Computed values

crystal; system; theory; remark; result
acetylacetone (enol) adsorbed on fluorinated rutile SnO2(110), with 4.7 terminal F and 4.7 bridging F per nm²; not dissociated, surface concentration 0.78E14 cm-2; r2SCAN+rVV10; "not checked against measurements; depends on the slab's thickness"; adsorption energy, negative when adsorption is favourable -1.02 eV
PH3 adsorbed on H-terminated Si(111), with one H on each top Si atom; not dissociated, surface concentration 0.87E14 cm-2; ωB97M-V//r2SCAN+rVV10; not checked against measurements; adsorption energy, negative when adsorption is favourable -0.16 eV
AlMe3 adsorbed on amorphous SiO2 with 2.1 OSiMe3 and 2.1 OH per nm²; coverage 0.69 per nm², intact; ωB97M-V//r2SCAN+rVV10; "not checked against measurements; distant slab atoms move, so it may depend on the cell's size; one small patch, and a learned potential made the glass; counts from the monomer, though the vapour can be largely dimers; the surface is metastable, as it has a lower form"; adsorption energy, negative when adsorption is favourable -1.16 eV
Hf(NEt2)4 adsorbed on hydroxylated monoclinic HfO2(-111), with 2.3 terminal OH and 2.3 bridging OH per nm²; coverage 0.57 per nm², intact; RPBE-D3//r2SCAN+rVV10; "not checked against measurements; at best metastable, as a reacted form is lower in r2SCAN+rVV10"; adsorption energy, negative when adsorption is favourable -1.41 eV
di-sec-butylamine adsorbed on hydroxylated α-Al2O3(0001), with 15.3 bridging OH per nm²; not dissociated, surface concentration 0.73E14 cm-2; rev-vdW-DF2//r2SCAN+rVV10; not checked against measurements; adsorption energy, negative when adsorption is favourable -0.81 eV
adsorbed F atom on B-precovered Mo(321), B precoverage 23.4 × 10¹⁴ cm⁻²; lateral cell area: 1.11 nm²; optB88-vdW//rev-vdW-DF2; "the same calculation in rev-vdW-DF2 missed its lab check on clean surfaces; the surface itself rearranges; the layer rearranges into a lower form than its reference"; "surface binding energy of the adsorbate, Eb (negative if bound) -5.06 eV; adsorption energy difference from the bare surface (positive if weaker) 0.73 eV"
SiMe3(OMe) adsorbed on β-Si3N4(0001) with 6.0 F and 6.0 NH per nm²; not dissociated, surface concentration 0.67E14 cm-2; r2SCAN+rVV10; not checked against measurements; adsorption energy, negative when adsorption is favourable -0.52 eV
SiMe3(OEt) adsorbed on Ru(0001), with a full layer of H in fcc hollows; coverage 0.99 per nm², intact; r2SCAN+rVV10; not checked against measurements; adsorption energy, negative when adsorption is favourable -0.60 eV